Computed values

1. AlSb in F-43m, Sn on Sb's site, charge -1: r2SCAN meta-GGA diagonal element of the isotropic on-site force-constant matrix of Sn 9.6 eV/Å²
2. low-density amorphous InGaZnO4 (5.53 g/cm³), O atom (bonded to 1 Ga and 3 Zn; 3.57 Å from the defect) at an O vacancy holding one H (charge +1; as H on metal; the missing O was bonded to 1 In, 1 Ga and 1 Zn; nearest metals Zn at 1.9 Å, In at 2.1 Å, Ga at 2.7 Å, Zn at 3.4 Å and Zn at 3.4 Å): LAK on r2SCAN geometries (remark: such values missed their lab check; a learned potential made the glass; includes a lasting rearrangement of the glass) ¹⁷O quadrupolar coupling constant C_Q 1.75 MHz
3. the reaction MoO(CH3)Cl3* → MoOCl3* + CH3* on Mo(111): RPBE//rev-vdW-DF2 (remark: only an estimate, as no saddle converged; a reactant or product has no intact minimum; further bonds break past the saddle) reaction barrier measured from the adsorbed reactant 0.90 eV
4. aqueous [In(CH2N5)(CH3N5)(OH)(H2O)3]⁺, octahedral, singlet, ligand bound by 2 ring N, protonated at ring N; ligand, in any protonation state: 5-aminotetrazolate: B3LYP-D4/C-PCM with no outer waters maximum harmonic frequency ω_max 3807 cm^-1